When Si3Ge (P-4m2) with Ga on 1.56% of the Ge sites (1.9×10²⁰ cm⁻³) (ordered alloy, periodic array of neutral dopants, at the undoped r2SCAN lattice, no spin-orbit coupling) is calculated with DFT-r2SCAN (remark: the same calculation in HSE06 missed its lab check), the hole optical mass from rigid-band filling of the pure host to the same carrier concentration is 0.315 m_0 and the unscreened plasmon energy of the undoped host at matched hole density in the rigid-band approximation (RBA) is 0.908 eV.

We ran LAK on r2SCAN geometries on AlSb:Ge (F-43m, N_Ge = 5.4×10²⁰ cm⁻³, 3.12% of Sb sites) (ordered neutral dopants, r2SCAN+rVV10 lattice parameters of the pristine host, spin-orbit coupling neglected) (remark: the same calculation in HSE06 missed its lab check) and found that its hole optical mass from rigid-band filling of the pure host to the same carrier concentration is 0.421 m_0 and its unscreened plasmon energy of the undoped host at matched hole density in the rigid-band approximation (RBA) is 1.32 eV.

When anatase TiO<sub>2</sub> (I41/amd) with Cl/(Cl+O) = 3.12% (1.8×10²¹ cm⁻³) (periodic charge-neutral dopants, lattice of the undoped crystal from r2SCAN, site point group m, no spin-orbit coupling) is calculated with LAK on r2SCAN geometries (remark: the same calculation in HSE06 missed its lab check), the electron effective mass from the plasma frequency (undoped host, rigid bands, same n) is 1.14 m_0 and the unscreened plasma frequency ħω_p (rigid-band model of the undoped host, same electron density) is 1.49 eV.

We ran DFT-r2SCAN on InAlP2 (P-4m2) with Mg on 12.5% of the Al sites (1.4×10²¹ cm⁻³) (ordered alloy, periodic array of neutral dopants, at the undoped r2SCAN lattice, no spin-orbit coupling) (remark: the same calculation in HSE06 missed its lab check) and found that its hole optical mass from rigid-band filling of the pure host to the same carrier concentration is 0.694 m_0 and its unscreened plasmon energy of the undoped host at matched hole density in the rigid-band approximation (RBA) is 1.64 eV.

We ran HSE06 on r2SCAN geometries on Si3Ge (P-4m2) with Zn on 6.25% of the Ge sites (7.5×10²⁰ cm⁻³) (ordered alloy, periodic array of neutral dopants, at the undoped r2SCAN lattice, no spin-orbit coupling) (remark: this method missed its lab check) and found that its hole optical mass from rigid-band filling of the pure host to the same carrier concentration is 0.375 m_0 and its unscreened plasmon energy of the undoped host at matched hole density in the rigid-band approximation (RBA) is 2.36 eV.

When cubic SrTiO<sub>3</sub> (Pm-3m) with La/(La+Sr) = 12.5% (2.1×10²¹ cm⁻³) (periodically repeated neutral dopants, lattice constants fixed at the undoped r2SCAN values, no SOC) is calculated with TASK on r2SCAN geometries (remark: the same calculation in HSE06 missed its lab check; forms that distort the whole host were lower), the electron effective mass from the plasma frequency (undoped host, rigid bands, same n) is 0.803 m_0 and the unscreened plasma frequency ħω_p (rigid-band model of the undoped host, same electron density) is 1.90 eV.

When AlAs:Se (F-43m, N_Se = 3.4×10²⁰ cm⁻³, 1.56% of As sites) (periodically repeated neutral dopants, lattice constants fixed at the undoped r2SCAN values, no SOC) is calculated with HSE06 on r2SCAN geometries (remark: this method missed its lab check), the electron effective mass from the plasma frequency (undoped host, rigid bands, same n) is 0.366 m_0 and the unscreened plasma frequency ħω_p (rigid-band model of the undoped host, same electron density) is 1.13 eV.

We ran r2SCAN on r2SCAN+rVV10 geometries on 2H-MoTe<sub>2</sub>:As (P63/mmc, [As] = 4.1×10²⁰ cm⁻³, 1.56% of Te sites) (neutral dopants periodically arranged in the layered bulk, cell fixed to the undoped r2SCAN+rVV10 one, spin-orbit interaction omitted) (remark: the same calculation in HSE06 missed its lab check; the sampled k-points may miss some valleys) and found that its conductivity effective mass of the undoped host with an equal hole concentration in jellium is 1.33 m_0 and its unscreened plasma energy of the undoped host at the same hole concentration with a jellium background is 0.647 eV.

We ran TASK on r2SCAN geometries on cubic BN (F-43m) with Se/(Se+N) = 3.12% (2.7×10²¹ cm⁻³) (periodically repeated neutral dopants, lattice constants fixed at the undoped r2SCAN values, no SOC) (remark: the same calculation in HSE06 missed its lab check) and found that its electron effective mass from the plasma frequency (undoped host, rigid bands, same n) is 0.420 m_0 and its unscreened plasma frequency ħω_p (rigid-band model of the undoped host, same electron density) is 2.95 eV.

We ran LAK on r2SCAN geometries on GaP (F-43m) with Se on 1.56% of the P sites (3.9×10²⁰ cm⁻³) (periodic array of neutral dopants, at the undoped r2SCAN lattice, no spin-orbit coupling) (remark: the same calculation in HSE06 missed its lab check; the sampled k-points may miss some valleys) and found that its Drude effective mass of the pure host with as many conduction electrons on a homogeneous positive background is 0.401 m_0 and its unscreened free-carrier plasma energy of the undoped crystal with as many electrons and a uniform neutralising background is 1.15 eV.

When 2H-MoTe<sub>2</sub>:Sb (P63/mmc, [Sb] = 5.4×10²⁰ cm⁻³, 2.08% of Te sites) (neutral dopants periodically arranged in the layered bulk, cell fixed to the undoped r2SCAN+rVV10 one, spin-orbit interaction omitted) is calculated with HSE06 on r2SCAN+rVV10 geometries (remark: this method missed its lab check; the sampled k-points may miss some valleys), the conductivity effective mass of the undoped host with an equal hole concentration in jellium is 1.09 m_0 and the unscreened plasma energy of the undoped host at the same hole concentration with a jellium background is 0.828 eV.

We ran TASK on r2SCAN geometries on Si<sub>3</sub>Ge (P-4m2) with a substitutional Te concentration of 3.8×10²⁰/cm³ (3.12% of Ge lattice sites) (ordered alloy, neutral dopants in a periodic supercell, undoped r2SCAN lattice parameters, without SOC) (remark: the same calculation in HSE06 missed its lab check) and found that its electron effective mass from the plasma frequency (undoped host, rigid bands, same n) is 0.433 m_0 and its unscreened plasma frequency ħω_p (rigid-band model of the undoped host, same electron density) is 1.55 eV.

We ran TASK on r2SCAN geometries on InAlP2 (P-4m2) with Si on 12.5% of the In sites (1.4×10²¹ cm⁻³) (ordered alloy, periodic array of neutral dopants, at the undoped r2SCAN lattice, no spin-orbit coupling) (remark: the same calculation in HSE06 missed its lab check; the sampled k-points may miss some valleys) and found that its Drude effective mass of the pure host with as many conduction electrons on a homogeneous positive background is 0.455 m_0 and its unscreened free-carrier plasma energy of the undoped crystal with as many electrons and a uniform neutralising background is 2.03 eV.

We ran TASK on r2SCAN geometries on AlSb:Mg (F-43m, N_Mg = 2.7×10²⁰ cm⁻³, 1.56% of Al sites) (ordered neutral dopants, r2SCAN+rVV10 lattice parameters of the pristine host, spin-orbit coupling neglected) (remark: the same calculation in HSE06 missed its lab check) and found that its hole optical mass from rigid-band filling of the pure host to the same carrier concentration is 0.394 m_0 and its unscreened plasmon energy of the undoped host at matched hole density in the rigid-band approximation (RBA) is 0.967 eV.

We ran TASK on r2SCAN geometries on Si<sub>3</sub>Ge (P-4m2) with a substitutional Bi concentration of 1.9×10²⁰/cm³ (0.521% of Si lattice sites) (chemically ordered alloy, neutral supercell dopants, site coordinated by 2 Si + 2 Ge, host r2SCAN lattice constants, mm2 site symmetry, SOC neglected) (remark: the same calculation in HSE06 missed its lab check; another form is close in energy, and other methods may prefer it) and found that its electron effective mass from the plasma frequency (undoped host, rigid bands, same n) is 0.446 m_0 and its unscreened plasma frequency ħω_p (rigid-band model of the undoped host, same electron density) is 0.763 eV.

We ran HSE06 on r2SCAN geometries on AlP:Mg (F-43m, N_Mg = 7.6×10²⁰ cm⁻³, 3.12% of Al sites) (periodically repeated neutral dopants, lattice constants fixed at the undoped r2SCAN values, no SOC) (remark: this method missed its lab check) and found that its hole optical mass from rigid-band filling of the pure host to the same carrier concentration is 0.616 m_0 and its unscreened plasmon energy of the undoped host at matched hole density in the rigid-band approximation (RBA) is 1.30 eV.

When AlAs (F-43m) with 6.25% of the As atoms replaced by Te (1.4×10²¹ cm⁻³) (periodically repeated neutral dopants, lattice constants fixed at the undoped r2SCAN values, no SOC) is calculated with TASK on r2SCAN geometries (remark: the same calculation in HSE06 missed its lab check), the electron effective mass from the plasma frequency (undoped host, rigid bands, same n) is 0.421 m_0 and the unscreened plasma frequency ħω_p (rigid-band model of the undoped host, same electron density) is 2.11 eV.

When 2H-MoS2 (P63/mmc) with Re on 4.17% of the Mo sites (7.7×10²⁰ cm⁻³) (bulk layered crystal, periodic array of neutral dopants, at the undoped r2SCAN+rVV10 lattice, no spin-orbit coupling) is calculated with r2SCAN on r2SCAN+rVV10 geometries (remark: the same calculation in HSE06 missed its lab check; the sampled k-points may miss some valleys), the Drude effective mass of the pure host with as many conduction electrons on a homogeneous positive background is 0.708 m_0 and the unscreened free-carrier plasma energy of the undoped crystal with as many electrons and a uniform neutralising background is 1.22 eV.

When α-Ga<sub>2</sub>O<sub>3</sub> (R-3c) with 1.56 % of the Ga atoms substituted by Ce, i.e. 6.5×10²⁰ Ce per cm³ (periodically repeated neutral dopants, lattice constants fixed at the undoped r2SCAN values, no SOC) is calculated with LAK on r2SCAN geometries (remark: the same calculation in HSE06 missed its lab check; dopant states pin the Fermi level, so the carrier count is an estimate), the electron effective mass from the plasma frequency (undoped host, rigid bands, same n) is 0.288 m_0 and the unscreened plasma frequency ħω_p (rigid-band model of the undoped host, same electron density) is 0.635 eV.

We ran HSE06 on r2SCAN geometries on P4̅m2 InAlP<sub>2</sub> with S at 1.4×10²¹ cm⁻³ on 6.25% of P sites (ordered alloy, neutral dopants in a periodic supercell, undoped r2SCAN lattice parameters, without SOC) (remark: this method missed its lab check) and found that its electron effective mass from the plasma frequency (undoped host, rigid bands, same n) is 0.438 m_0 and its unscreened plasma frequency ħω_p (rigid-band model of the undoped host, same electron density) is 2.07 eV.

We ran TASK on r2SCAN geometries on cubic BN (F-43m) with Ge on 6.25% of the B sites (5.3×10²¹ cm⁻³) (periodic array of neutral dopants, at the undoped r2SCAN lattice, no spin-orbit coupling) (remark: the same calculation in HSE06 missed its lab check) and found that its electron effective mass from the plasma frequency (undoped host, rigid bands, same n) is 0.456 m_0 and its unscreened plasma frequency ħω_p (rigid-band model of the undoped host, same electron density) is 4.01 eV.

When AlAs (F-43m) with C on 6.25% of the As sites (1.4×10²¹ cm⁻³) (periodic array of neutral dopants, at the undoped r2SCAN lattice, no spin-orbit coupling) is calculated with LAK on r2SCAN geometries (remark: the same calculation in HSE06 missed its lab check), the hole optical mass from rigid-band filling of the pure host to the same carrier concentration is 0.593 m_0 and the unscreened plasmon energy of the undoped host at matched hole density in the rigid-band approximation (RBA) is 1.78 eV.

We ran HSE06 on r2SCAN geometries on SiGe (F-43m) with Zn on 3.12% of the Ge sites (7.3×10²⁰ cm⁻³) (ordered alloy, periodic array of neutral dopants, at the undoped r2SCAN lattice, no spin-orbit coupling) (remark: this method missed its lab check) and found that its hole optical mass from rigid-band filling of the pure host to the same carrier concentration is 0.349 m_0 and its unscreened plasmon energy of the undoped host at matched hole density in the rigid-band approximation (RBA) is 2.41 eV.

When BP:Si (F-43m, N_Si = 6.7×10²⁰ cm⁻³, 1.56% of P sites) (periodically repeated neutral dopants, lattice constants fixed at the undoped r2SCAN values, no SOC) is calculated with HSE06 on r2SCAN geometries (remark: this method missed its lab check), the hole optical mass from rigid-band filling of the pure host to the same carrier concentration is 0.398 m_0 and the unscreened plasmon energy of the undoped host at matched hole density in the rigid-band approximation (RBA) is 1.52 eV.